Computed values

Formula; Case; Functional; Remark; Energy of the highest occupied state measured from the wurtzite film's, with the anions as the common reference [eV]; E_CBM − E_CBM(wurtzite film), aligned at the anions [eV]
layered hexagonal (held flat) AlN with Ca on 8.33% of the cation sites and Zr on 8.33% of the cation sites; clamped to the wurtzite phase's (0001) plane at +3% biaxial strain, one quasi-random Al40Ca4Zr4N48 cell; HSE06 on r2SCAN+rVV10 geometries; not checked against measurements; 0.71; -0.03